Calculated properties

According to rev-vdW-DF2, the band of the O-H stretch of OH bonded to Si (one mode per cell) at the reacting site before the step O-MoOCl3* + H2O → O-MoOCl2(OH)* + HCl (earlier: MoOCl4 binds at O-H and loses Cl as HCl) on α-cristobalite SiO2(101) with 4.9 single silanols per nm² (1.6 nm² cell) has a mean length of the stretching bonds of 0.973 Å.